* Sr₃Al₄O₉ (P-1): DFT-r2SCAN shortest Al–O distance 1.73 Å, shortest Sr–O distance 2.37 Å
* V₉Te₈ (P1): DFT-r2SCAN nearest-neighbour V–V distance 2.60 Å, shortest V–Te distance 2.73 Å
* 1T-PtTe₂: r²SCAN+rVV10 shortest Pt–Te distance 2.70 Å
* Mn₂FeWO₆ (P1): r²SCAN+U shortest W–O distance 1.87 Å, shortest Fe–O distance 1.99 Å, shortest Mn–O distance 2.06 Å
* Y₅Zr₃N₈ (R-3m): DFT-r2SCAN shortest Zr–N distance 2.31 Å, shortest Y–N distance 2.38 Å
* Ba₂P₂S₆ (P2₁/c): r²SCAN+rVV10 shortest P–S distance 2.02 Å, shortest Ba–S distance 3.22 Å
* Sb₂TeSe₂ (R3m): r²SCAN+rVV10 shortest Sb–Se distance 2.81 Å, shortest Sb–Te distance 2.96 Å
* α-Cu₃V₂O₈: DFT-r2SCAN shortest V–O distance 1.66 Å, shortest Cu–O distance 1.90 Å
* ScUS₄ (C2/m): r²SCAN+rVV10 shortest U–S distance 2.56 Å, shortest Sc–S distance 2.58 Å
* BaY₂O₄ (Fd-3m): DFT-r2SCAN shortest Y–O distance 2.30 Å, shortest Ba–O distance 2.51 Å
* Magnéli phase V₉O₁₇: DFT-r2SCAN shortest V–O distance 1.73 Å
* G-type La₂Si₂O₇: DFT-r2SCAN shortest Si–O distance 1.61 Å, shortest La–O distance 2.30 Å
* rock-salt GaTe (Fm-3m): DFT-r2SCAN shortest Ga–Te distance 2.93 Å
* Sr₂NiGe (R3m): r²SCAN+rVV10 shortest Ni–Ge distance 2.42 Å, shortest Sr–Ge distance 3.17 Å, shortest Sr–Ni distance 3.17 Å
* La₂Mo₂O₉ (P1): DFT-r2SCAN shortest Mo–O distance 1.74 Å, shortest La–O distance 2.33 Å
* KSrF₃ (Pmmn): DFT-r2SCAN shortest Sr–F distance 2.35 Å, shortest K–F distance 2.52 Å
* Hg₃GeO₄ (P1): r²SCAN+rVV10 shortest Ge–O distance 1.73 Å, shortest Hg–O distance 2.01 Å
* Tl₂SnSeS (P2₁/m): r²SCAN+rVV10 shortest Sn–S distance 2.50 Å, shortest Sn–Se distance 2.73 Å, shortest Tl–S distance 2.91 Å, shortest Tl–Se distance 3.04 Å
* TaBS (P-3m1): r²SCAN+rVV10 nearest-neighbour B–B distance 1.85 Å, shortest Ta–B distance 2.42 Å, shortest Ta–S distance 2.46 Å
* Sr4PtO6 (R-3c): DFT-r2SCAN shortest Pt–O distance 2.07 Å, shortest Sr–O distance 2.46 Å
* Ca2Ni3CuSi2 (P3m1): DFT-r2SCAN shortest Ni–Si distance 2.31 Å, shortest Cu–Si distance 2.37 Å, shortest Ca–Ni distance 2.79 Å
* RhSb (Pnma): DFT-r2SCAN shortest Rh–Sb distance 2.60 Å
* BiZr₂O₂ (I4/mmm): DFT-r2SCAN shortest Zr–O distance 2.19 Å, shortest Bi–Zr distance 3.19 Å
* In₃BiTe (P2₁/m): r²SCAN+rVV10 shortest In–Te distance 2.95 Å, shortest In–Bi distance 2.98 Å